DFT results

| Crystal | Space group | Case | Functional | Remark | Result | measured |
|---|---|---|---|---|---|---|
| CsSm2CuSe4 | Cmcm | - | r2SCAN+rVV10 | - | energy of formation -1.77 eV per atom | - |
| rutile lead dioxide | - | - | r2SCAN | - | density 9.39 g/cm³; energy above competing phases -45 meV/atom; cohesive energy 3.80 eV/atom; states at Fermi level 0.04 per eV per atom | density = 9375 kg/m³, or 9.375 g/cm³ (tetragonal, 293 K), cohesive energy = 970.7 kJ/mol (298 K) |
| tetragonal Y₅SbTe₄ | I4/m, tetragonal | - | r2SCAN+rVV10 | - | bulk modulus 68 GPa | - |
| alpha-sodium aluminate | - | - | r2SCAN | - | density 3.62 g/cm³; energy above competing phases 29 meV/atom; cohesive energy 5.37 eV/atom | density = 3.61 g/cm³ (α-NaFeO2 type, high-pressure form, synthesised at 110 kbar and 900 C) |
| tetragonal Zr₃SiO₈ (110) surface | I-42m, tetragonal | - | LDA | - | surface energy 1.67 J/m² | - |
| cubic Si₇C (100) surface | P-43m, cubic | - | r2SCAN | - | surface energy 1.34 J/m² | - |
| hexagonal Al₂Ag₃Ba | P6/mmm, hexagonal | - | r2SCAN+rVV10 | - | shear modulus 13 GPa; Young's modulus 36 GPa | - |
| monoclinic In₃RbS₅ | P2/m, monoclinic | wavelength: 355, thickness: 2000, diameter: 50, bias: 3, gap: HSE06, bands: hse06 | AMSET (on HSE06's bands) | - | mobility of electrons in the photodiode 22.6 cm²/(V s); mobility of holes in the photodiode 5.7 cm²/(V s) | - |
| cubic Au₄MgSc₃ | Im-3m, cubic | spin-orbit: if heavy | the Boltzmann equation for a metal (r2SCAN, scaled by Ziman's formula, with PBEsol's spin-orbit correction) | - | phonon-limited resistivity at 77 K by Ziman's formula in r2SCAN, with any correction for spin-orbit coupling 12.43 μΩ cm | - |
| GaS2 | P-1 | temperature: 900, bands: hse06, carriers: electrons, doping: 19 | r2SCAN's bands fitted to HSE06's (with spin-orbit coupling) | - | band gap of the bands used, in HSE06 with spin-orbit coupling 2.15 eV | - |
| hexagonal PtMn₃ | P6₃/mmc, hexagonal | - | r2SCAN | - | bulk modulus 120 GPa | PtMn3 (Pm-3m): bulk modulus = 111 GPa |
| Sr2TbRuO6 | P21/c | - | HSE06 | 4f levels left out | calculated least direct gap 2.56 eV | - |
| Sr2Ti3O8 | Pmmn | - | DD-r2SCANH with spin-orbit coupling | - | excess of the least direct gap over the band gap by DD-r2SCANH 0.18 eV | - |
| HfCoGe | Pnma | (201) surface | r2SCAN | - | work function 4.04 eV | - |
| tetragonal CdSiN₂ | I-42d, tetragonal | - | r2SCAN | - | net moment 0.00 μB per atom | - |
| orthorhombic SnZnLi₂S₄ | Pmn2₁, orthorhombic | - | r2SCAN | - | hydrostatic piezoelectric coefficient 0.8 pC/N; least principal strain coefficient in a field along the polar axis -4.3 pC/N; largest piezoelectric shear coefficient 9.6 pC/N; largest coupling of a shear thickness vibration 2.6 % | - |
| orthorhombic ZnLa₃Si₃ | Imm2, orthorhombic | - | r2SCAN | - | ratio of the second-greatest to the greatest of the three principal plasma energies 0.44; share of sunlight that a flat surface absorbs 50 %; transmittance of daylight through a film 200 nm thick 0.00 %; plasmonic quality −ε1/ε2 at 555 nm 0.00; reflectance at 555 nm 45 %; contrast of the reflectance between polarisations at 555 nm 12 points | - |
| 1T-zirconium diselenide | - | - | Boltzmann equation in r2SCAN+rVV10 | - | share of the lattice thermal conductivity that is tunnelling between modes at 300 K by the Boltzmann equation in r2SCAN 1.00 %; ratio of the best direction's lattice thermal conductivity to the worst's at 300 K by the Boltzmann equation in r2SCAN 4.97; lattice thermal conductivity in its worst direction at 300 K by the Boltzmann equation in r2SCAN 2.22 W/(m K); mean width of the phonons, as a share of their frequency, at 300 K by the Boltzmann equation in r2SCAN 1.80 %; mean lattice thermal conductivity in r2SCAN with dispersion forces at 300 K 8.1 W/(m K) | - |
| tetragonal Tl₂AgDy | I4/mmm, tetragonal | - | r2SCAN | - | density 11.79 g/cm³; energy above competing phases 2 meV/atom; states at Fermi level 0.38 per eV per atom | - |
| tetragonal Sn₃SrTe₄ | P4/mmm, tetragonal | - | r2SCAN+rVV10 | - | volume 33.2 Å³ per atom | - |
| tetragonal W₅V₃ | P4/mmm, tetragonal | - | r2SCAN | - | bulk modulus 274 GPa | - |
| monoclinic NaK₂BP₂ | C2/m, monoclinic | - | HSE06 | - | energy of formation -0.44 eV per atom | - |
| Ga2V3O8 | C2/c | - | r2SCAN+U | - | calculated least direct gap 0.70 eV; calculated band gap with spin-orbit coupling 0.48 eV | - |
| rhombohedral antimony selenide | R-3m, rhombohedral | - | HSE06+D3 | - | calculated band gap 0.00 eV | Sb2Se3 (phase not stated): band gap = 1.2 eV (direct, approximate value) |
| InSbS | C2/m | - | r2SCAN+rVV10 | - | net moment 0.00 μB per atom | - |
| monoclinic K₂Sb₄S₇ (20-1) surface | C2/c, monoclinic | - | r2SCAN+rVV10 | - | surface energy 0.38 J/m² | - |
| CaSeO4 | I41/a | - | HSE06 | - | lattice thermal conductivity along a at 300 K by the Boltzmann equation in HSE06 3.64 W/(m K); lattice thermal conductivity along b at 300 K by the Boltzmann equation in HSE06 3.64 W/(m K); lattice thermal conductivity along c at 300 K by the Boltzmann equation in HSE06 2.50 W/(m K); free path beyond which half of the heat is carried at 300 K by the Boltzmann equation in HSE06 8.6 nm; mean lattice thermal conductivity with one isotope of each element at 300 K by the Boltzmann equation in HSE06 3.30 W/(m K); share of the heat-carrying phonons' scattering that is by four-phonon collisions at 300 K by the Boltzmann equation in HSE06 6.7 % | - |
| orthorhombic Cu₂Te₃ | Pmma, orthorhombic | wavelength: 633, thickness: 10 | r2SCAN | - | yellowness b* 8; chroma C* 9; share of sunlight that a flat surface absorbs 50 %; transmittance of daylight through a film 10 nm thick 36 %; width of the hyperbolic range of photon energy 0.00 eV; contrast of the reflectance between polarisations at 633 nm 12 points | - |
| rhombohedral Zn₇Ag₆ (20-25) surface | R-3m, rhombohedral | - | r2SCAN | - | surface energy 1.09 J/m² | - |
| tetragonal Sn₂CuZr | P4/nmm, tetragonal | - | r2SCAN | - | density 8.11 g/cm³; energy above competing phases -4 meV/atom; cohesive energy 4.36 eV/atom; states at Fermi level 0.48 per eV per atom | - |
| monoclinic IrMg₃La | P2₁/m, monoclinic | - | r2SCAN | - | mean ε2 of the transitions between bands from 800 to 2500 nm 44.6; mean absorption of a small sphere in water from 700 to 1350 nm 4.6 μm² per μm³; mean absorption of a small sphere in water from 400 to 700 nm 19.6 μm² per μm³ | - |
| Zn2SiTe4 | I-4 | temperature: 600, bands: hse06, carriers: electrons, doping: 19 | AMSET without the carriers' screening of phonons (r2SCAN's bands fitted to HSE06's, with spin-orbit coupling) | - | Seebeck coefficient with 10¹⁹ electrons per cm³ at 600 K by AMSET -345 μV/K | - |